Q: What does DFT (r2SCAN) give for AuSc₃N [Imma, No. 74]?
A: The resistivity times mean free path along worst axis is 22.0 ×10⁻¹⁶ Ω m².

Task: estimate the hybrid DFT (HSE06) result for NdNaCs₂I₆ [Fm-3m, No. 225] (remark: 4f levels left out).
Answer: theoretical band gap 4.0 eV